Q: What does PBEsol give for CaCu2Si2 (I4/mmm)?
A: The mass density is 4.712 g cm⁻³, the average distance from each atom to its closest neighbor is 2.508 Å, the unit cell dimension a is 4.007 Å, the lattice parameter c is 9.803 Å and the average Cu-site bond length (4 nearest neighbors) is 2.371 Å.
As measured, it has a = 4.04, c = 10 Å (ThCr2Si2 type).